First-principles data

According to r2SCAN+rVV10, the reaction N-TaCl4* + N2H4 → N-TaCl3(NHNH2)* + HCl (co-reactant's ligand exchange; following N-H* + TaCl5 → N-TaCl4* + HCl; the grafted Ta is bonded to one N of the surface; one surface proton has also moved) on (0001)-oriented beta-Si3N4 with surface concentrations of 6.0 NH2/nm2 and 6.0 NH/nm2 (1.50 nm² supercell) (remark: other bonds change too) has a final length of the Ta-N bond formed in the reaction of 1.96 Å.